Task: estimate the SevenNet-0 (machine-learned potential) result for the (11-20) surface of hexagonal ordered Ta0.5Nb0.5C [P-6m2, hexagonal] (thickness t = 4.5 Å).
Answer: E_surf 2.38 J/m2

Q: What does DFT-PBEsol give for an atomically thin sheet of In5GaTe4Se2?
A: The ionisation energy is 5.50 eV.

Task: estimate the r2SCAN+D4 result for As substituting for S in rock-salt MgS [Fm-3m] (12.5% As).
Answer: total magnetic moment per cell 0.908 μ_B and largest atomic spin magnetic moment 0.325 μ_B

Task: estimate the DFT-PBE result for substitutional P on the O site (PO) (site 3 of 8) in triclinic ordered YTa0.5Nb0.5O4 [P1, triclinic] (1-in-16 replacement).
Answer: total magnetic moment per cell 1 μ_B and largest atomic spin magnetic moment 0.486 μ_B